{"formula": "freestanding (111)-oriented Hf₀.₅Zr₀.₅O₂ thin film 10 cation layers thick, cut from the ferroelectric orthorhombic Pca2_1 phase", "case": "polar axis c, Hf and Zr in alternate planes, bare", "xc": "r2SCAN+rVV10", "remark": "the same calculation in HSE06 missed its lab check; the k-mesh can miss a band edge", "bulk-based ionization potential (IP) of the positive polar face [eV]": 5.33, "depth of the bulk valence band maximum below the vacuum level of the negative polar face [eV]": 9.28}
{"formula": "freestanding (101)-oriented HfO₂ thin film 8 cation layers thick, cut from the ferroelectric orthorhombic Pca2_1 phase", "case": "polar axis c, with 1 × (O added as a peroxide) on each face per 36 Å² cell", "xc": "one-shot HSE06 on r2SCAN+rVV10 orbitals and geometries", "remark": "this method missed its lab check; it may have no barrier to the lower form; only metastable; the k-mesh can miss a band edge", "bulk-based ionization potential (IP) of the positive polar face [eV]": 6.90}